DFT results

the reaction SiFN(CH3)2* → SiN(CH3)2* + F* on Ni/Si-terminated NiSi(010) (axes b < a < c) by harmonic transition-state theory on optB88-vdW//rev-vdW-DF2 (remark: the same calculation in rev-vdW-DF2 missed its lab check on barriers) -> log10 of the forward rate constant in s⁻¹ (200 °C) 4.5, log10 of the forward rate constant in s⁻¹ (300 °C) 6.2, log10 of the forward rate constant in s⁻¹ (400 °C) 7.4, log10 of the backward rate constant in s⁻¹ (300 °C, per site at unit coverages) 7.0
MgZnSe2 in P-4m2, Sb on Zn's site, an ordered alloy by DD-RSH-CAM -> highest stable charge 3 e, lowest stable charge -1 e
amorphous oxide of Ga and Zn in the atomic ratio 1:1, Zn atom (bonded to 5 O at 1.98 to 2.25 Å), no defects, quench #4 by r2SCAN with semicore states (remark: such values missed their lab check; a learned potential made the glass) -> quadrupole coupling C_Q of ⁶⁷Zn 14.0 MHz
MoOCl₃ on the (110) surface of molybdenum precovered with 10.7 silicon atoms per nm², 1.12 nm² of surface per periodic cell by RPBE//rev-vdW-DF2 (remark: the same calculation in rev-vdW-DF2 missed its lab check on clean surfaces; the surface itself rearranges) -> adsorption energy (negative if bound) -0.65 eV
Ga7AlAs8 in F-43m, Sr on Al's site, an ordered alloy by HSE06 (remark: a further charge may be stable; not checked against measurements) -> highest stable charge 0.00 e, lowest stable charge -1 e
(0001) face of beta-Si₃N₄ carrying 6.0 NH₂ sites and 6.0 NH sites per nm², band of the scissor of NH2 bonded to Si (one mode per cell) at the reacting site after the step N-H* + HfCl4 → N-HfCl3* + HCl, cell covering 1.5 square nanometres by PBEsol (remark: such values missed their lab check in r2SCAN+rVV10; the product may have lower forms) -> harmonic wavenumber 1475 cm-1
hydroxylated monoclinic ZrO₂(1̄11), with 4.5 bridging OH per nm², reaction O-H* + HfCp(NMe2)3 → O-Hf(C5H5)(NMe2)2* + HNMe2 (first ligand exchange), calculated in a cell of 1.33 square nanometers by RPBE//r2SCAN+rVV10 (remark: r2SCAN+rVV10 missed its lab check on barriers) -> activation barrier (from the adsorbed state) 0.12 eV, transition-state energy (relative to the separated reactants) 1.34 eV, reverse barrier (from the adsorbed products) 0.84 eV, overall barrier (largest rise from any state to a later one, desorption included) 1.34 eV
InN(0001):H, reaction H2O(g) + H* → OH* + H2(g) (exchange with a surface group; the molecule's H atom bonds to the surface group's H atom, and the rest of the molecule stays on the surface) at a surface In atom, θ_H = 0.75 ML, cell area 1.30 nm² by rev-vdW-DF2//r2SCAN+rVV10 (remark: not checked against measurements) -> adsorption energy before reaction (negative if bound) -0.96 eV, reaction energy (from the separated reactants to the separated products) -0.54 eV, reaction energy (from the separated reactants to the adsorbed products, before desorption) -0.59 eV, desorption energy of the gaseous product 0.05 eV
cubic O₃Y₂ in Ia3̄, Hf–Si defect pair (HfY–SiY), charge 0, on the Y site with 6 O at 2.25 to 2.33 Å, atom: O with 1 Hf at 2.05 Å and 2 Y at 2.17 to 2.19 Å, 2.1 Å from the defect by PBEsol ΔSCF on r2SCAN geometries (remark: such values missed their lab check) -> core-level O 1s binding-energy shift (relative to the perfect crystal) -0.35 eV
pristine tungsten (110) substrate, N atom (bonded to 2 C and Ta, and to W of the surface; one of 3 alike) of intact adsorbed Ta(NMe2)5, at a coverage of 0.88/nm² by r2SCAN+rVV10 (remark: partly dissociated, with a bond stretched by over 18%; at best metastable, as a reacted form is lower) -> bond length N-C 1.46 Å, bond length N-Ta 2.17 Å, bond length N-W (to the surface) 2.30 Å, height above the adsorbate-free surface's top heavy atom 2.4 Å
clean α-Al₂O₃(0001) surface, surface Al atom (bonded to 3 O, and to Cl of the adsorbate; 0.5 Å above the adsorbate-free surface's top heavy atom) beside reacted SiMe2Cl2 (split into C2H6ClSi (on O) and Cl (on Al)), at a coverage of 0.73/nm² by r2SCAN ΔSCF on r2SCAN+rVV10 geometries (remark: its lab check passed, but had no case like this; other products may be lower) -> core-level Al 2p3/2 binding-energy shift (relative to the substrate's own line) -0.78 eV, initial-state part of the Al 2p3/2 shift (relative to the substrate's own line) -1.08 eV, final-state (screening) part of the Al 2p3/2 shift (relative to the substrate's own line) 0.30 eV
Al-substituted α-Ga₂O₃ (R-3c) ([Al] = 1.3×10²¹ cm⁻³, 3.12% of Ga sites), neutral dopants arranged periodically, fixed undoped r2SCAN cell, without spin-orbit interaction by LAK on r2SCAN geometries (remark: not checked against measurements) -> dopant scattering potential for electrons (rms matrix element times cell volume, between states 0.70 Å⁻¹ apart and 1.31 eV from the band edge) 27 eV Å³
F_O-doped MgZnO₂ (Pmc2_1, 1.56% of O sites, 6.6×10^20 cm^-3), ordered alloy, periodic array of neutral dopants, site beside 2 Mg and 2 Zn, at the undoped r2SCAN lattice, site symmetry m, no spin-orbit coupling by r2SCAN (remark: the same calculation in HSE06 missed its lab check; another form is close in energy, and other methods may prefer it) -> Fermi level above the valence band edge 3.337 eV, rise of the absorption edge 0.686 eV, optical effective mass of the electrons 0.445 m_e, unscreened plasma energy 1.43 eV
Au substituting for Ti in amorphous TiB₂, mean of the per-site values by RPBE on r2SCAN geometries (remark: not checked against measurements; a learned potential made the glass; other atoms move most in some hops; some hops don't start from their lowest state; some hops differ from the host atom's; some hops end in hardly any well; sites were chosen for an easy hop of the host's atom) -> activation energy of the vacancy hop relative to Ti's own (barrier difference less binding) -1.07 eV
diamond-cubic Ge in Fd-3m, In on Ge's site next to N on Ge's site, in its lowest form at each charge by HSE06 -> lowest principal value of the elastic dipole (positive if it expands the crystal) (charge -1, Fermi level at the valence band top) -6.7 eV, middle principal value of the elastic dipole (positive if it expands the crystal) (charge -1, Fermi level at the valence band top) -4.9 eV, highest principal value of the elastic dipole (positive if it expands the crystal) (charge -1, Fermi level at the valence band top) -4.9 eV
amorphous Ga-Zn oxide (Ga:Zn = 1:2), defect-free by LAK on r2SCAN geometries (remark: such values missed their lab check; a learned potential made the glass) -> mean size of the quadrupole coupling C_Q of ⁶⁷Zn (highest of 7 quenched samples) 26.3 MHz, scatter (1σ) of the mean size of the quadrupole coupling C_Q of ⁶⁷Zn (over 7 quenched samples) 2.0 MHz, mean size of the quadrupole coupling C_Q of ⁷¹Ga (mean over 7 quenched samples) 15.2 MHz, mean size of the quadrupole coupling C_Q of ⁷¹Ga (lowest of 7 quenched samples) 14.0 MHz, mean size of the quadrupole coupling C_Q of ⁷¹Ga (highest of 7 quenched samples) 16.9 MHz, scatter (1σ) of the mean size of the quadrupole coupling C_Q of ⁷¹Ga (over 7 quenched samples) 1.0 MHz